DFT results

[GGA-PBEsol] Al1 N1 V3 (Cmcm): density of electronic states g(E) within roughly 0.4 eV on either side of the Fermi level = 0.814 states/eV per atom, VRH shear modulus G = 88.10 GPa, Young's modulus E in the Hill approximation = 229.0 GPa, ν (Hill average) = 0.299, aggregate compressional wave velocity V_P = 7.503 km/s, polycrystalline shear wave velocity = 4.014 km/s
[r2SCAN meta-GGA] AuCuIn4 (P4/mmm), neutral Au vacancy, 24-atom cell: average nearest-neighbor outward relaxation at the defect site = -0.117 Å, maximum change in position of a host atom = 0.117 Å
[DFT-LDA] LuCo2Ge2 (I4/mmm), (100) surface, 5.8 Å film: work function φ = 4.5 eV
[r2SCAN meta-GGA] A15 V₃Pd, Ca on the vanadium site (Ca_V), 16.7% Ca-doped: density of electronic states g(E) within roughly 0.4 eV on either side of the Fermi level = 1.093 states/eV per atom, DOS spin polarization near E_F = -2.14 %, total spin moment per cell = 0.731 μB, maximum site-projected spin moment = 2.162 μB
[GGA-PBEsol] Ga4 Ir1 Rh2 Sr1 (R3̄m), (101̄0) slab, t_film = 4.8 Å (remark: doubtful: the cells may differ in a second way, such as a distortion that only some of them made, so their differences needn't come from the stated change): work function φ = 4.1 eV
[HSE06 hybrid DFT] Ag2 F8 Ga1 Ni1 (Cmmm) (remark: doubtful): calculated bandgap energy = 0.4 eV
[GW (G0W0@r²SCAN)] Al4 B1 Ga1 N6 (P3), neutral B monovacancy (V_B), calculated in a cell of 72 atoms: calculated largest eigenvalue gap in the neighborhood of the Fermi level = 2.947 eV, calculated energy of the lowest unoccupied state relative to the highest occupied state = 1.843 eV
[r2SCAN meta-GGA] Ag1 Cu1 Hf2 K2 S6 (Amm2): ΔH_f = -1.4 eV atom⁻¹
[HSE06 hybrid DFT] Au1 Cu2 Ga1 Te4 (Amm2): volume = 27 Å³ per atom
[TM] Pt3 S5 Te1 (Cm) (remark: doubtful: it includes the strain energy of another functional's geometry): ΔH_f = -0.4 eV atom⁻¹
[GGA-PBEsol] C1 Nb1 Sn1 V1 (P6̄m2), (112̄0) slab, t_film = 7.9 Å: density of electronic states g(E) within roughly 0.2 eV on either side of the Fermi level = 0.796 states/eV per atom
[GGA-PBEsol] As1 Cu1 Ga2 Se2 (Cmc2₁), (010) slab, t_film = 10.3 Å: calculated bandgap energy = 0.8 eV
[r2SCAN meta-GGA] Nb5 Ta3 (P4/mmm): cell parameter a = 3.302 Å, c-axis lattice parameter = 13.22 Å, mass density = 11.61 g/cm^3, average nearest-neighbor distance = 2.854 Å, smallest interatomic separation = 2.847 Å
[rVV10] Pd2 S3 Se1 (Pc), two-dimensional (2D) nanosheet, 3 ML: EA = 5.0 eV
[HSEsol] Pd5 Zn1 (P6̄2m), neutral Pd monovacancy (V_Pd) (next to 10 Pd and 2 Zn), calculated in a cell of 36 atoms: density of electronic states g(E) within roughly 0.4 eV on either side of the Fermi level = 0.867 states/eV per atom
[BLYP] lead selenide (P6₃/mmc), (112̄0) slab, t_film = 4.2 Å: ionization potential (IP) = 4.6 eV
[r²SCAN+D3(BJ)-ATM] Ca1 Ir1 O4 (P2₁/c), (010) slab, t_film = 10.3 Å: EA = 5.0 eV
[r2SCAN meta-GGA] K2 Li2 O4 Pb1 (C2/m): average electron effective mass = 0.48 m_0
[BEEF-vdW] Ti3Pt (Pm-3n), V substituting for Pt, 1 in 8 (remark: doubtful: it includes the strain energy of another functional's geometry): substitution energy E_sub = 2.9 eV
[HISS] Ge1 Ni4 Zn3 (I4/mmm), (100) slab, t_film = 9.6 Å: calculated bandgap energy = 0.0 eV
[HSE06 hybrid DFT] As2 In6 N3 P1 (P31m), (101̄0) slab, t_film = 11.5 Å (remark: doubtful: it includes the strain energy of another functional's geometry): surface energy = 0.1 J/m2
[r2SCAN meta-GGA] Ca2 Sn1 Zn1 (P4/mmm), neutral Ca monovacancy (V_Ca), calculated in a cell of 32 atoms: average nearest-neighbor outward relaxation at the defect site = -0.713 Å, maximum change in position of a host atom = 1.134 Å
[r2SCAN meta-GGA] S1 Sc2 (P6₃mc), N on the S site (N_S), on 1 of 8 sublattice sites (remark: doubtful: the average over energy may be far from the value at the Fermi level itself, and can even change the other way): density of electronic states g(E) within roughly 0.4 eV on either side of the Fermi level = 0.842 states/eV per atom
[HSE06 hybrid DFT] rock-salt yttrium monosulfide (Fm3̄m), Se on the S site (Se_S), 6.25% Se-doped: density of electronic states g(E) within roughly 0.4 eV on either side of the Fermi level = 0.404 states/eV per atom
[DD-RSH-CAM] Ca4 Hf4 O11 (Pm), Y on the Hf site (Y_Hf) (6-fold site), on 1 of 8 sublattice sites: calculated largest eigenvalue gap in the neighborhood of the Fermi level = 3.258 eV, calculated energy of the lowest unoccupied state relative to the highest occupied state = 1.759 eV, total spin moment per cell = 1 μB, maximum site-projected spin moment = 0.029 μB
[M08-HX] Hg5SeTe4 (Cm): calculated largest eigenvalue gap in the neighborhood of the Fermi level = 2.152 eV, calculated energy of the lowest unoccupied state relative to the highest occupied state = 2.152 eV
[HSE06 hybrid DFT] Cs2 I4 Mg1 (I4/mmm), (100) slab, t_film = 14.5 Å: ionization potential (IP) = 5.8 eV
[MS-PBEl] RuCuO4 (P21/c), (010) surface, 8.7 Å film: work function φ = 6.2 eV
[HSE06 hybrid DFT] Cd3 S1 Se2 (Cc): calculated bandgap energy = 1.6 eV
[HSE06 hybrid DFT] CoCuAl4 (P3m1), neutral Cu-on-Al antisite (next to 6 Al, 3 Co and 3 Cu), 24-atom cell (remark: doubtful): total spin moment per cell = 6.515 μB
[rev-vdW-DF2] Ag1 Ir3 Sn4 Sr2 (P4̄m2), neutral Ir on the Sn site (Ir_Sn) (site 2 of 3), calculated in a cell of 30 atoms: density of electronic states g(E) within roughly 0.4 eV on either side of the Fermi level = 0.661 states/eV per atom
[PET-OMat-S (machine-learned potential)] K1 Na1 Se2 Zn1 (C2/c), (001) slab, t_film = 10.8 Å: surface energy = 0.2 J/m2